{"compound": "gaseous HfH3Cl⁺", "system": "doublet, rearranged, cation of: chlorotrihydridohafnium", "method": "ωB97X-D3(BJ)", "highest Hirshfeld spin population on one H atom": 0.02, "Hirshfeld spin population on the Cl atom": 0.01}
{"compound": "surface reaction Al(CH3)(ads) + H(ads) → Al(ads) + CH4(ads) on Al-terminated Al3Ta(110)", "method": "optB88-vdW//rev-vdW-DF2", "remark": "the same calculation in rev-vdW-DF2 missed its lab check; a lower minimum lies just before the saddle", "activation barrier from the separately adsorbed reactants [eV]": 1.43}
{"compound": "fluorinated monoclinic HfO2(001), with 7.6 bridging F per nm²", "system": "etch step HBr(g) → Br (on 1 Hf) + H (on 1 O) (HBr splitting its H-Br bond, starting over Hf and O), 1.06 nm² cell", "method": "r2SCAN+rVV10", "remark": "not checked against measurements; the surface is metastable, as it has a lower form", "adsorption energy before reaction (negative if bound) [eV]": -0.60, "reaction energy (from the separated reactants to the product) [eV]": -1.44}
{"compound": "amorphous indium zinc oxide with an atomic In:Zn ratio of 1:2", "system": "O atom (bonded to 1 In and 3 Zn; 2.91 Å from the defect) at an O vacancy holding one H (charge +1; as H on metal; the missing O was bonded to 4 In; nearest metals In at 1.9 Å, In at 2.2 Å, In at 2.5 Å, Zn at 2.9 Å and In at 2.9 Å)", "method": "DFT-r2SCAN", "remark": "such values missed their lab check; a learned potential made the glass", "quadrupole coupling C_Q of ¹⁷O [MHz]": -2.21, "field-gradient asymmetry η": 0.65}
{"compound": "α-phase Al2O3(0001) surface after hydroxylation, with an areal density of bridging OH of 15.3 nm⁻²", "system": "reaction O-H* + Mo(NtBu)2(NMe2)2 → O-Mo(NtBu)2(NMe2)* + HNMe2 (first ligand exchange), 1.37 nm² cell", "method": "HSE06-D3(BJ)//r2SCAN+rVV10", "remark": "not checked against measurements", "adsorption energy before reaction (negative if bound) [eV]": -1.17}
{"compound": "H2O2 adsorption on hydroxylated hexagonal La2O3(0001), OH coverage 10.0 nm⁻²", "system": "coverage 0.83 per nm², intact", "method": "ωB97M-V//r2SCAN+rVV10", "remark": "not checked against measurements; one of several forms of this termination; the surface is metastable, as it has a lower form", "adsorption energy (negative if bound) [eV]": -1.11}
{"compound": "methylated a-SiO2 slab modeling SiOCH, bearing 2.8 Si-CH3 groups and 1.4 OH groups per nm²", "system": "reaction [CH2O3S]H* + RuO4 → [CH2O3S]ORuO2(OH)* at a full inhibitor layer of methanesulfonic acid (bound by MeSO3H + OH* → CH3SO3* + H2O; 0.7 per nm²), 1.45 nm² cell", "method": "optB88-vdW//r2SCAN+rVV10", "remark": "not checked against measurements; an unconfirmed saddle; one patch of a glass that a learned potential made; the slab may have a lower form", "transition-state energy (relative to the separated reactants) [eV]": 1.07, "activation barrier (from the adsorbed state) [eV]": 1.68}
{"compound": "the aqueous cleavage of the B-N bond of B(OH)2-NHB(NH2)2 (a cluster model of boron nitride) by water (helped by H3PO4)", "system": "3 further explicit waters, etchant at 1 mol/L, associative path", "method": "LC-ωPBE-D3(BJ)/SMD//B3LYP-D4", "remark": "this method missed its lab check", "Gibbs energy barrier at 25 °C (largest rise from the reactants or any minimum reached first) [kJ/mol]": 43.1, "log10 of the Eyring rate per bond in s⁻¹ (25 °C, 1 mol/L of etchant)": 5.2}
{"compound": "Ru/a-Ti3SiN4/Ru junction with an approximately 10 Å film of melt-quenched Ti3SiN4 between hcp Ru(0001) slabs", "system": "the lowest in energy of 3 small samples, listed from the bottom up, close-packed rows parallel", "method": "DFT-r2SCAN", "remark": "a learned potential made the glass", "mean Bader charge of the interlayer's Ti atoms [e]": 1.83, "mean Bader charge of the interlayer's N atoms [e]": -1.79, "mean Bader charge of the interlayer's Si atoms [e]": 2.22}
{"compound": "cubic diindium trioxide", "system": "H(i)-Zn(In), charge 0, C1 symmetry, local vibrational mode: the highest of 3, mainly a stretch of O-H", "method": "DFT-r2SCAN", "remark": "rough, as the stretch pulls hard on its neighbours", "harmonic wavenumber [cm-1]": 2869, "harmonic wavenumber (D in place of the defect's H) [cm-1]": 2098, "harmonic wavenumber (¹⁸O in place of ¹⁶O at an O 1.01 Å from the defect's H) [cm-1]": 2858}
{"compound": "neutral V atom interacting with a neutral Cr atom in vacuum", "system": "lowest electronic state found, head-on collision, by centre-of-mass energy", "method": "scalar-relativistic r2SCAN", "remark": "not checked against measurements", "distance of closest approach (at 300 eV) [Å]": 0.687, "distance of closest approach (at 1000 eV) [Å]": 0.504, "distance of closest approach (at 3000 eV) [Å]": 0.3379}
{"compound": "rock-salt titanium(IV) carbide", "space_group": "Fm-3m", "system": "point defect Au(Ti)", "method": "DFT-r2SCAN", "remark": "not checked against measurements", "relaxation volume [Å³]": 3.2, "slope of the formation energy with tensile biaxial strain in the (001) plane [meV/%]": -80, "slope of the formation energy with tensile strain under uniaxial stress along [100] [meV/%]": -32}
{"compound": "bare Cu(111)", "system": "reaction Hf(NEtMe)4 → Hf(NEtMe)3* + NEtMe* (Hf(NEtMe)4 = tetrakis(ethylmethylamido)hafnium) at a full inhibitor layer of butanethiol (bound by BuSH → C4H9S* + ½ H2; 6.1 per nm²), 1.48 nm² cell", "method": "r2SCAN+rVV10", "remark": "not checked against measurements; a higher saddle may lie on the way; a surface atom is drawn up, over an unknown barrier; from a constrained structure, not a true saddle; includes a rearrangement of the surface; the top may be a constrained point on the way into the layer", "transition-state energy (relative to the separated reactants) [eV]": 2.61, "shift of the transition-state energy by the inhibitor (inhibited less uninhibited surface, each at its best site) [eV]": 4.12}
{"compound": "single Si vacancy in a freestanding MoSi2N4 monolayer", "method": "r2SCAN+rVV10", "remark": "an unsure charge correction; such values missed their lab check", "transition level above valence band (-1/-2) [eV]": 1.01, "transition level below conduction band (-1/-2) [eV]": 0.90, "transition level relative to the vacuum level (-1/-2) [eV]": -4.47}
{"compound": "amorphous oxide with a metal composition of In:Ga:Zn = 2:1:1", "system": "O atom (bonded to 4 In; 3.87 Å from the defect) at interstitial H (charge -1; as a hydroxyl; nearest metals Ga at 2.4 Å, In at 2.7 Å, In at 2.7 Å, In at 2.8 Å and In at 2.8 Å)", "method": "LAK on r2SCAN geometries", "remark": "such values missed their lab check; a learned potential made the glass; metals trap two of the electrons, and in HSE06 such forms are almost never as stable as charge +1", "quadrupole coupling C_Q of ¹⁷O [MHz]": 2.51}
{"compound": "diamond cubic elemental silicon", "system": "point defect Ag(Si), charge -1, spin 1, about C3v symmetry, nucleus: Si with 3 Si at 2.32 to 2.35 Å and 1 Ag at 2.46 Å, 2.46 Å from the atom with the most spin, mean of 3 alike", "method": "PBEsol on HSE06 geometries", "remark": "the ground state is unsure; the isotropic part lacks core polarization", "isotropic ²⁹Si hyperfine coupling a [MHz]": -58.3, "axial ²⁹Si hyperfine coupling b (A∥ = a + 2b) [MHz]": -13.6}